[HISS+SOC] Pb₂Sn₂HgS₅ (#8), (0 1 0) slab, 6.2 Å thick film: IP = 5.33 eV
[PET-OMAD-S (machine-learned potential)] AgAl₂Te₄ (#111), neutral Ag vacancy, relative to the pure elements, supercell of 28 atoms: energy of formation = 0.00 eV
[r²SCAN] Pb₇STe₆ (#2), neutral Pb antisite on the Te site (site 2 of 3), relative to the pure elements, supercell of 28 atoms: energy of formation = 2.40 eV
[vdW-DF3-opt2] A15 V3Sn (Pm-3n), Ti substituting for Sn, 25% Ti: density of states within about 0.4 eV of the Fermi energy = 1.230 states/eV per atom
[optPBE-vdW] Au₂In (#139): density of states within about 0.4 eV of the Fermi energy = 0.325 states/eV per atom
[PET-OMat-S+D3(BJ) (machine-learned potential)] RbCaCl3 (R3c), neutral Rb-on-Ca antisite, 40-atom cell, from the pure elements: energy of formation = 3.63 eV
[PET-OMat-S (machine-learned potential)] Ru₅Co₃ (#156): bulk modulus B0 = 240 GPa
[MACE-MPA-0 (machine-learned potential)] ScRh₃B₄ (#176), substitutional Mg impurity at the Sc site, 1 out of 4: substitutional energy = 1.85 eV